Simulation summary

- hexagonal YCuO2 (10-10) grown on hexagonal InN (10-10): r2SCAN+rVV10 with HSE06 band edges VBO (film relative to the substrate) 0.35 eV, CBO (film relative to the substrate) 3.59 eV
- cubic LaAlO3 (110)/tetragonal TiAl (110) interface: r2SCAN+rVV10 (remark: this method missed its lab check) static εzz of the film (z along the normal) 29.9